DFT results

Task: estimate the LAK on r2SCAN geometries result for an O atom (bonded to 4 In; 3.44 Å from the defect) at an O vacancy holding one H (charge -1; as H on metal; the missing O was bonded to 1 In and 2 Ga; nearest metals Zn at 1.7 Å, In at 1.8 Å, In at 2.3 Å, In at 2.4 Å and Ga at 3.5 Å) in a-InGaZnO (In:Ga:Zn = 4:1:1) (remark: such values missed their lab check; a learned potential made the glass; metals trap two of the electrons, and in HSE06 such forms are almost never as stable as charge +1).
Answer: NQCC C_Q for ¹⁷O 0.68 MHz

Task: estimate the LAK on r2SCAN geometries result for an O atom (neighbours Zn at 1.83 Å (which has 3 O), Ga at 1.85 Å (4 O), Zn at 1.95 Å (5 O); 3.5 Å from the defect) at an O vacancy holding one H (charge +1; as H on metal; the missing O was bonded to 1 Ga and 2 Zn; nearest metals Ga at 1.8 Å, Zn at 2.0 Å, Zn at 2.5 Å, Zn at 3.5 Å and Zn at 3.7 Å) in amorphous In-Ga-Zn oxide (In:Ga:Zn = 1:1:2) (remark: such values missed their lab check; a learned potential made the glass).
Answer: NQCC C_Q for ¹⁷O 4.28 MHz and quadrupolar asymmetry parameter ηQ 0.58

Task: estimate the HSE06 on r2SCAN geometries result for an O atom (bonded to 3 Ga; 3.63 Å from the defect) at interstitial H (charge -1; as a hydroxyl; nearest metals Ga at 2.4 Å, Ga at 2.5 Å, In at 2.6 Å, Ga at 2.7 Å and In at 2.9 Å) in amorphous In-Ga-Zn oxide (In:Ga:Zn = 1:4:1) (remark: such values missed their lab check; a learned potential made the glass; metals trap two of the electrons, and in HSE06 such forms are almost never as stable as charge +1; includes a lasting rearrangement of the glass).
Answer: NQCC C_Q for ¹⁷O 5.18 MHz

Q: What does HSE06 on r2SCAN geometries give for an O atom (neighbours Ga at 1.98 Å (which has 5 O), In at 2.08 Å (4 O), In at 2.16 Å (6 O), In at 2.32 Å (7 O); 4.0 Å from the defect) at an O vacancy (charge +2; the missing O was bonded to 1 In, 2 Ga and 1 Zn; nearest metals Ga at 2.2 Å, Ga at 2.2 Å, In at 2.3 Å, Zn at 2.7 Å and In at 3.3 Å) in InGaZnO4 in the amorphous phase (remark: such values missed their lab check; a learned potential made the glass; the sign means little, as η is near 1)?
A: The NQCC C_Q for ¹⁷O is -1.84 MHz and the quadrupolar asymmetry parameter ηQ is 0.94.

Task: estimate the LAK on r2SCAN geometries result for an O atom (bonded to 1 Ga and 3 Zn at 1.85 to 2.07 Å) in a-Ga-Zn-O (cation ratio Ga:Zn = 1:2) (defect-free, quenched sample 1) (remark: such values missed their lab check; a learned potential made the glass).
Answer: NQCC C_Q for ¹⁷O -2.18 MHz

Task: estimate the LAK on r2SCAN geometries result for an O atom (bonded to 2 In and 2 Zn; 3.37 Å from the defect) at an O vacancy (charge 0; the missing O was bonded to 4 Zn; nearest metals Zn at 1.5 Å, Zn at 1.9 Å, Zn at 2.2 Å, Zn at 2.3 Å and Zn at 3.3 Å) in a-In-Zn-O (cation ratio In:Zn = 1:3) (remark: such values missed their lab check; a learned potential made the glass; includes a lasting rearrangement of the glass).
Answer: NQCC C_Q for ¹⁷O -0.78 MHz

Q: What does HSE06 on r2SCAN geometries give for an O atom (bonded to 4 In at 2.09 to 2.27 Å) in a-In-Ga-O (cation ratio In:Ga = 1:1) (defect-free, quenched sample 4) (remark: such values missed their lab check; a learned potential made the glass)?
A: The NQCC C_Q for ¹⁷O is -2.33 MHz.

Task: estimate the HSE06 on r2SCAN geometries result for an O atom (bonded to 1 Ga and 3 Zn; 3.76 Å from the defect) at interstitial H (charge +1; as a hydroxyl; nearest metals Ga at 2.2 Å, Ga at 2.3 Å, Ga at 2.6 Å, Ga at 2.8 Å and Ga at 3.4 Å) in a-Ga-Zn-O (cation ratio Ga:Zn = 2:1) (remark: such values missed their lab check; a learned potential made the glass).
Answer: NQCC C_Q for ¹⁷O 4.03 MHz

Task: estimate the r²SCAN result for an O atom (bonded to 1 In, 1 Ga and 1 Zn; 3.12 Å from the defect) at an O vacancy (charge +2; the missing O was bonded to 1 In and 2 Ga; nearest metals In at 2.1 Å, Ga at 2.6 Å, Ga at 2.7 Å, Zn at 3.2 Å and In at 3.3 Å) in a-InGaZnO (In:Ga:Zn = 2:1:1) (remark: such values missed their lab check; a learned potential made the glass).
Answer: NQCC C_Q for ¹⁷O 5.85 MHz and quadrupolar asymmetry parameter ηQ 0.64

Task: estimate the LAK on r2SCAN geometries result for an O atom (bonded to 1 Ga and 2 Zn; 2.84 Å from the defect) at an O vacancy holding one H (charge +1; as H on metal; the missing O was bonded to 3 Ga; nearest metals Ga at 1.7 Å, Ga at 2.7 Å, Zn at 3.2 Å, Ga at 3.3 Å and Zn at 3.5 Å) in amorphous In-Ga-Zn oxide (In:Ga:Zn = 1:2:1) (remark: such values missed their lab check; a learned potential made the glass).
Answer: NQCC C_Q for ¹⁷O 4.04 MHz

Q: What does r²SCAN give for an O atom (bonded to 2 In and 2 Ga; 2.57 Å from the defect) at interstitial H (charge -1; as H on metal; nearest metals In at 1.7 Å, In at 2.0 Å, Ga at 2.6 Å, Ga at 2.7 Å and Ga at 3.5 Å) in amorphous In-Ga-Zn oxide (In:Ga:Zn = 3:2:1) (remark: such values missed their lab check; a learned potential made the glass; usually not the lowest form at this charge)?
A: The NQCC C_Q for ¹⁷O is -2.95 MHz and the quadrupolar asymmetry parameter ηQ is 0.75.

Task: estimate the r²SCAN result for an O atom (bonded to 2 In and 1 Zn; to 2 In, 1 Ga and 1 Zn without the defect; 2.34 Å from the defect) at an O vacancy holding one H (charge -1; as H on metal; the missing O was bonded to 3 In and 1 Zn; nearest metals Zn at 1.7 Å, In at 2.1 Å, In at 2.4 Å, In at 2.5 Å and In at 3.5 Å) in a-InGaZnO (In:Ga:Zn = 3:1:2) (remark: such values missed their lab check; a learned potential made the glass; it may ionize in a larger cell; metals trap two of the electrons, and in HSE06 such forms are almost never as stable as charge +1).
Answer: NQCC C_Q for ¹⁷O -2.50 MHz and quadrupolar asymmetry parameter ηQ 0.89